Calculated properties

Q: What does DFT-PBEsol give for Hf3NbO8 (Cmmm)?
A: The atomic volume is 10 Å³/atom.

Task: estimate the DFT-PBEsol result for NiFe (Pmmn, No. 59) (+2% equibiaxial strain in (001), other strain components zero).
Answer: mean nearest-neighbour (NN) spacing 2.467 angstrom, minimum first-shell coordination distance d_min of Fe 2.467 angstrom and longest Fe bond length in the first coordination shell 2.577 angstrom

Task: estimate the GW (G0W0@PBE) result for ScAlN2 (P4/mmm, No. 123).
Answer: theoretical direct band gap 1.762 eV

Task: estimate the MACE-MPA-0 (machine-learned potential) result for Co4TiZrSi4 (C2/m, No. 12) (remark: without LO-TO splitting).
Answer: highest-frequency Γ mode without LO–TO splitting 473 1/cm

Q: What does DFT-PBE give for TiSi2C3 (I-4m2, No. 119) ((001) in-plane biaxial strain of -2%)?
A: The lowest optical phonon frequency at Γ (imaginary shown as negative) is 203.2 1/cm.

Task: estimate the DFT-PBEsol result for AgPb3 (I4/mmm, No. 139) (+1.5% equibiaxial strain in (100), other strain components zero).
Answer: mean nearest-neighbour (NN) spacing 3.365 angstrom, minimum first-shell coordination distance d_min of Ag 3.365 angstrom and longest Ag bond length in the first coordination shell 3.421 angstrom

Task: estimate the PET-MAD-S 1.6 (machine-learned potential) result for Mg7PbSe6Te2 (Amm2, No. 38) (uniaxial strain ∥ [001]: +1.2%).
Answer: energy relative to the unstrained structure 0.350 meV per atom and uniaxial stress (tension positive) 0.307 GPa

Q: What does DFT (LDA) give for YSc2N3 (Immm, No. 71)?
A: The bulk modulus B is 205 GPa.

Task: estimate the DFT-PBEsol result for Sn2WCrS8 (Pmm2, No. 25).
Answer: theoretical E_gap 0.0 eV

Q: What does DFT-HSE06 give for CdPbTe2 (P-4m2, No. 115) (constrained to the CdHgTe2 lattice)?
A: The theoretical direct band gap is 1.491 eV.

Q: What does vdW-DF give for LaRh3Si2 (P6/mmm, No. 191)?
A: The heat of formation is -0.9 eV per atom.

Task: estimate the MS2 result for MnZn3 (P4/mmm, No. 123).
Answer: density of electronic states g(E) within roughly 0.4 eV on either side of the Fermi level 0.377 states/eV per atom and largest single-site spin moment (m_max) 2.949 μB
Experiment gives MnZn3 (α) an ordered moment of 2.5 μB (for Mn, neutron diffraction).